First-principles data

YScIn₂N₄ (yttrium scandium indium nitride) (P4mm) by hybrid DFT (HSE06) => mean atomic volume 12.8 Å³/atom
AcLu₃O₄Se₂ (Cm) by DFT (r2SCAN) => mean atomic volume 17.9 Å³/atom
MoPt₃Al₂ intermetallic (P4/mmm), using the MoRu₃Al₂ cell parameters by DFT (r2SCAN) => lowest q = 0 optical phonon frequency ν_opt (minus sign if imaginary) 87.76 cm⁻¹
MgCu₄In intermetallic (F4̄3m) by DFT (PBEsol) => mean atomic volume 14.0 Å³/atom
Ba₃As₂P (P6̄2m) by r2SCAN+D3(BJ) => electron effective mass 0.28 mₑ
K2HfCl2I4 (C2/m), -2.4% uniaxial strain along [001] by DFT (PBEsol) => energy relative to the unstrained structure 1.472 meV per atom, uniaxial stress (+ tensile, − compressive) -0.567 GPa
Zr₆NiGa₂ intermetallic (P6̄2m) by MS2 (remark: doubtful: it includes the strain energy of another functional's geometry) => ΔH_f -0.45 eV per atom
ZrTiVN₃ (zirconium titanium vanadium nitride) (Imm2) by MACE-MPA-0 (machine-learned potential) => ΔH_f -1.47 eV per atom
CaInVF₆ (calcium indium vanadium fluoride) (P312), -2.25% uniaxial deformation along [0001], cell otherwise fixed by DFT (PBEsol) (remark: without LO-TO splitting) => top zone-centre optical mode 493 cm⁻¹
KRhTe2 (P-3m1) by r2SCAN+D3(BJ)-ATM (remark: without LO-TO splitting) => top zone-centre optical mode 201 cm⁻¹
Sc4Ga2N (I4/mmm) by DFT (PBEsol) => theoretical density 4.351 g cm⁻³, average nearest-neighbor distance 2.373 angstrom, unit-cell parameter a 4.260 angstrom, unit-cell parameter c 14.02 angstrom, average distance from the Sc site to the atoms in its nearest-neighbour shell 2.191 angstrom
Ru₄GeSi₃ (R3), at 2 GPa by PET-OMat-S (machine-learned potential) => mean atomic volume 13.5 Å³/atom
NbSi (niobium silicide) (Pnma) by DFT-LDA (remark: doubtful: it includes the strain energy of another functional's geometry) => ΔH_f -0.60 eV per atom
MgSc₂O (magnesium scandium oxide) (R3m) by hybrid DFT (HSE06) (remark: doubtful: it includes the strain energy of another functional's geometry) => ΔH_f -1.47 eV per atom
TiTaVC₂ (titanium tantalum vanadium carbide) (C2) by PET-OMat-S (machine-learned potential) => highest Gamma-point phonon wavenumber of the calculated cell 773.5 cm⁻¹, ΔH_mix relative to TiTa₂C₂ (Immm) and TiV₂C₂ (Immm) 35.19 meV per atom
Rh₂PdAuNi₄Ge₄ (I4mm), ε_biax = +1.6% in the (001) plane by DFT (PBEsol) => lowest q = 0 optical phonon frequency ν_opt (minus sign if imaginary) 64.43 cm⁻¹
Sc₂InAlN₄ (scandium indium aluminum nitride) (R3̄m) by DFT (PBEsol) => lowest q = 0 optical phonon frequency ν_opt (minus sign if imaginary) 119.0 cm⁻¹, average ε_∞ 8.518, mean phonon thermal conductivity κ_ph at a temperature of 300 K 9.259 W/mK, phonon thermal conductivity κ_ph in the plane normal to c at 300 K 10.84 W/mK, c-axis phonon thermal conductivity κ_ph at T = 300 K 6.096 W/mK, average lattice thermal conductivity of the isotopically pure crystal at 300 K 9.266 W/mK
NaAg3ZrSe4 (P-43m) by MACE-MPA-0+D3(BJ) (machine-learned potential) => mean atomic volume 26.9 Å³/atom
LiAlSe₂O₈ (C2/m) by DFT (r2SCAN) => lowest q = 0 optical phonon frequency ν_opt (minus sign if imaginary) 127.7 cm⁻¹, average ε_∞ 2.892, isotropically averaged refractive index n(λ → ∞) 1.701
WAs2 (C2/m) by CHGNet 0.3.0 (machine-learned potential) => mean atomic volume 17.5 Å³/atom
Gd₃GaO (gadolinium gallium oxide) (Pm3̄m), -3.6% [001] uniaxial strain by DFT (r2SCAN) (remark: not the ground state) => lowest q = 0 optical phonon frequency ν_opt (minus sign if imaginary) 84.18 cm⁻¹
AgCu₂In intermetallic (Ama2) by DFT (PBEsol) => mean atomic volume 15.1 Å³/atom
MgAuIn intermetallic (F4̄3m) by DFT-LDA => electronic DOS in a window of about ±0.2 eV centered on the Fermi energy 0.381 states/eV per atom, mean carrier speed at the Fermi energy 10.95 10⁵ m/s, modulus of rigidity (Hill average) 23.06 GPa, VRH Young's modulus 63.16 GPa, elastic modulus C11 109.1 GPa, elastic modulus C12 66.30 GPa
LiAlSn intermetallic (F4̄3m), using the LiAlGe cell parameters by DFT-LDA => B_0 111 GPa
NbS₂F₂ (P1̄), at 4 GPa by HSE06+D3(BJ) => lowest q = 0 optical phonon frequency ν_opt (minus sign if imaginary) 134.5 cm⁻¹
Ag₂AlAsS₄ (P1), ε_biax = +0.8% in the (001) plane by DFT (PBEsol) => mean atomic volume 21.1 Å³/atom
Sc3ZnAl2 (P4/mmm) by PET-MAD-S 1.6 (machine-learned potential) => modulus of rigidity (Hill average) 47.38 GPa, VRH Young's modulus 117.0 GPa, elastic modulus C11 106.1 GPa, elastic modulus C12 54.56 GPa, elastic modulus C13 60.52 GPa, elastic modulus C33 97.69 GPa
BaAl₂Se₂Te₂ (Cccm) by DFT (r2SCAN) => unit-cell parameter a 6.520 angstrom, lattice parameter b 11.89 angstrom, unit-cell parameter c 11.93 angstrom, theoretical density 4.341 g cm⁻³, average nearest-neighbor distance 2.625 angstrom, average bond length from Al to its 4 closest atoms 2.519 angstrom
Co2AlGe2 (P-3m1), +2% biaxial strain in the (0001) plane, other dimensions held by DFT (r2SCAN) (remark: without LO-TO splitting) => top zone-centre optical mode 329 cm⁻¹
Sc6Au4AlIn (I4/mmm) by DFT (PBEsol) => B_0 100 GPa
K₂Na₂SnO₄ (potassium sodium tin oxide) (C2/m) by WC => mean atomic volume 16.1 Å³/atom
NaLi3Te2 (P-4m2) by MACE-MPA-0 (machine-learned potential) => B_0 21 GPa